DFT results

With r²SCAN shifted to the HSE06 gap, we obtain for tetragonal Bi2CmO4Br (P4/mmm, No. 123) a long-wavelength index of refraction of 2.26, an electronic contribution to the dielectric constant of 5.13, an optical constant n at 589 nm of 2.35, a long-wavelength refractive-index anisotropy of 0.100, a birefringence Δn at 589 nm of 0.105 and a photon energy at which the direct absorption coefficient reaches 1 μm⁻¹ of 3.58 eV.
Calculations on rhombohedral Sr2Pb7O16 (R-3, No. 148) with r²SCAN shifted to the HSE06 gap yield a long-wavelength index of refraction of 2.43, an electronic contribution to the dielectric constant of 5.93, an optical constant n at 589 nm of 2.59, a long-wavelength refractive-index anisotropy of 0.031, a birefringence Δn at 589 nm of 0.151 and a photon energy at which the direct absorption coefficient reaches 1 μm⁻¹ of 1.28 eV.
With r²SCAN+rVV10 shifted to the HSE06 gap, we obtain for triclinic C6H14Cl2N2O2Zn (P-1, No. 2) a long-wavelength index of refraction of 1.62, an electronic contribution to the dielectric constant of 2.62, an optical constant n at 589 nm of 1.64, a long-wavelength refractive-index anisotropy of 0.117, a birefringence Δn at 589 nm of 0.125 and an Abbe no. of 46.
Calculations on orthorhombic TlSr2FeO5 (Cmc21, No. 36) with r²SCAN+U shifted to the HSE06 gap yield a long-wavelength index of refraction of 2.10, an electronic contribution to the dielectric constant of 4.42, an optical constant n at 589 nm of 2.20, a long-wavelength refractive-index anisotropy of 0.099, a birefringence Δn at 589 nm of 0.105 and a photon energy at which the direct absorption coefficient reaches 1 μm⁻¹ of 2.95 eV.
With r²SCAN shifted to the HSE06 gap, we obtain for alpha-gadolinium molybdate a long-wavelength index of refraction of 2.12, an electronic contribution to the dielectric constant of 4.50, an optical constant n at 589 nm of 2.18, a long-wavelength refractive-index anisotropy of 0.091, a birefringence Δn at 589 nm of 0.101 and an Abbe no. of 26. In the lab, Gd2Mo3O12 (phase not stated) shows a refractive index of 1.8141 (single crystal, at 1064 nm, least principal value).
With r²SCAN+U+rVV10 shifted to the HSE06 gap, we obtain for monoclinic TlMnSnCl5 (C2/c, No. 15) a long-wavelength index of refraction of 1.94, an electronic contribution to the dielectric constant of 3.76, an optical constant n at 589 nm of 2.01, a long-wavelength refractive-index anisotropy of 0.038, a birefringence Δn at 589 nm of 0.039 and an Abbe no. of 18.
With r²SCAN+U shifted to the HSE06 gap, we obtain for trigonal Mn2PtO6 (P321, No. 150) a long-wavelength index of refraction of 3.12, an electronic contribution to the dielectric constant of 9.75, an optical constant n at 589 nm of 4.00, a long-wavelength refractive-index anisotropy of 0.082, a birefringence Δn at 589 nm of 0.203 and a photon energy at which the direct absorption coefficient reaches 1 μm⁻¹ of 1.75 eV.
Calculations on monoclinic K2Pa2NpSe6 (C2/m, No. 12) with r²SCAN+rVV10 shifted to the HSE06 gap yield a long-wavelength index of refraction of 3.13, an electronic contribution to the dielectric constant of 9.78, an optical constant n at 589 nm of 2.54, a long-wavelength refractive-index anisotropy of 1.298, a birefringence Δn at 589 nm of 0.526 and a photon energy at which the direct absorption coefficient reaches 1 μm⁻¹ of 0.39 eV.
Calculations on MoO2(TeO3) (P21/c) with r²SCAN+rVV10 shifted to the HSE06 gap yield a long-wavelength index of refraction of 2.27, an electronic contribution to the dielectric constant of 5.17, an optical constant n at 589 nm of 2.37, a long-wavelength refractive-index anisotropy of 0.287, a birefringence Δn at 589 nm of 0.336 and an Abbe no. of 19.
With r²SCAN+rVV10 shifted to the HSE06 gap, we obtain for rhombohedral Fr3Ag3Bi2 (R-3m, No. 166) a long-wavelength index of refraction of 2.89, an electronic contribution to the dielectric constant of 8.34, an optical constant n at 589 nm of 4.18, a long-wavelength refractive-index anisotropy of 0.101, a birefringence Δn at 589 nm of 0.400 and a photon energy at which the direct absorption coefficient reaches 1 μm⁻¹ of 1.80 eV.
With r²SCAN shifted to the HSE06 gap, we obtain for orthorhombic CdZn4Se4S (Imm2, No. 44) a long-wavelength index of refraction of 2.43, an electronic contribution to the dielectric constant of 5.92, an optical constant n at 589 nm of 2.62, a long-wavelength refractive-index anisotropy of 0.006, a birefringence Δn at 589 nm of 0.008 and a photon energy at which the direct absorption coefficient reaches 1 μm⁻¹ of 2.35 eV.
With r²SCAN+rVV10 shifted to the HSE06 gap, we obtain for Li3(TeO3)(OH) (P21/m) a long-wavelength index of refraction of 1.75, an electronic contribution to the dielectric constant of 3.08, an optical constant n at 589 nm of 1.79, a long-wavelength refractive-index anisotropy of 0.093, a birefringence Δn at 589 nm of 0.105 and an Abbe no. of 33.
With r²SCAN+rVV10 shifted to the HSE06 gap, we obtain for monoclinic GdYBr3 (C2/m, No. 12) a long-wavelength index of refraction of 2.70, an electronic contribution to the dielectric constant of 7.30, an optical constant n at 589 nm of 2.60, a long-wavelength refractive-index anisotropy of 0.211, a birefringence Δn at 589 nm of 0.817 and a photon energy at which the direct absorption coefficient reaches 1 μm⁻¹ of 1.11 eV.
Calculations on monoclinic Ac2NiSnO6 (P21/c, No. 14) with r²SCAN+U shifted to the HSE06 gap yield a long-wavelength index of refraction of 2.05, an electronic contribution to the dielectric constant of 4.22, an optical constant n at 589 nm of 2.09, a long-wavelength refractive-index anisotropy of 0.017, a birefringence Δn at 589 nm of 0.019 and an Abbe no. of 39.
With r²SCAN shifted to the HSE06 gap, we obtain for K3ScNp2O9 (P-3m1) a long-wavelength index of refraction of 2.11, an electronic contribution to the dielectric constant of 4.43, an optical constant n at 589 nm of 2.18, a long-wavelength refractive-index anisotropy of 0.014, a birefringence Δn at 589 nm of 0.019 and an Abbe no. of 18.
Calculations on KInSb (C2/m) with r²SCAN+rVV10 shifted to the HSE06 gap yield a long-wavelength index of refraction of 3.24, an electronic contribution to the dielectric constant of 10.5, an optical constant n at 589 nm of 3.98, a long-wavelength refractive-index anisotropy of 0.540, a birefringence Δn at 589 nm of 1.116 and a photon energy at which the direct absorption coefficient reaches 1 μm⁻¹ of 0.89 eV.
With r²SCAN shifted to the HSE06 gap, we obtain for monoclinic Rb2PaF7 (C2/c, No. 15) a long-wavelength index of refraction of 1.55, an electronic contribution to the dielectric constant of 2.41, an optical constant n at 589 nm of 1.56, a long-wavelength refractive-index anisotropy of 0.037, a birefringence Δn at 589 nm of 0.039 and an Abbe no. of 58.
Calculations on monoclinic Bi8Ti4O21 (C2, No. 5) with r²SCAN shifted to the HSE06 gap yield a long-wavelength index of refraction of 2.40, an electronic contribution to the dielectric constant of 5.76, an optical constant n at 589 nm of 2.51, a long-wavelength refractive-index anisotropy of 0.057, a birefringence Δn at 589 nm of 0.077 and an Abbe no. of 15.
With r²SCAN+rVV10 shifted to the HSE06 gap, we obtain for tetragonal NH4K5Zn4Sn5S17 (I-4m2, No. 119) a long-wavelength index of refraction of 2.08, an electronic contribution to the dielectric constant of 4.32, an optical constant n at 589 nm of 2.18, a long-wavelength refractive-index anisotropy of 0.004, a birefringence Δn at 589 nm of 0.011 and a photon energy at which the direct absorption coefficient reaches 1 μm⁻¹ of 2.78 eV.
Calculations on monoclinic Sr(NH3)2Cl2 (C2/m, No. 12) with r²SCAN+rVV10 shifted to the HSE06 gap yield a long-wavelength index of refraction of 1.53, an electronic contribution to the dielectric constant of 2.34, an optical constant n at 589 nm of 1.55, a long-wavelength refractive-index anisotropy of 0.046, a birefringence Δn at 589 nm of 0.048 and an Abbe no. of 52.
Calculations on monoclinic KAu(N3)4 (C2/c, No. 15) with r²SCAN shifted to the HSE06 gap yield a long-wavelength index of refraction of 2.08, an electronic contribution to the dielectric constant of 4.31, an optical constant n at 589 nm of 2.26, a long-wavelength refractive-index anisotropy of 0.781, a birefringence Δn at 589 nm of 1.021 and a photon energy at which the direct absorption coefficient reaches 1 μm⁻¹ of 2.70 eV.
With r²SCAN+rVV10 shifted to the HSE06 gap, we obtain for CsNaRuCl6 (C2) a long-wavelength index of refraction of 1.79, an electronic contribution to the dielectric constant of 3.21, an optical constant n at 589 nm of 1.85, a long-wavelength refractive-index anisotropy of 0.036, a birefringence Δn at 589 nm of 0.121 and a photon energy at which the direct absorption coefficient reaches 1 μm⁻¹ of 1.93 eV.
Calculations on orthorhombic tetraindium triselenide (Pnnm, No. 58) with r²SCAN+rVV10 shifted to the HSE06 gap yield a long-wavelength index of refraction of 3.54, an electronic contribution to the dielectric constant of 12.5, an optical constant n at 589 nm of 4.17, a long-wavelength refractive-index anisotropy of 0.583, a birefringence Δn at 589 nm of 0.559 and a photon energy at which the direct absorption coefficient reaches 1 μm⁻¹ of 0.63 eV.
With r²SCAN shifted to the HSE06 gap, we obtain for trigonal CsPbScF6 (P312, No. 149) a long-wavelength index of refraction of 1.51, an electronic contribution to the dielectric constant of 2.28, an optical constant n at 589 nm of 1.52, a long-wavelength refractive-index anisotropy of 0.033, a birefringence Δn at 589 nm of 0.034 and an Abbe no. of 47.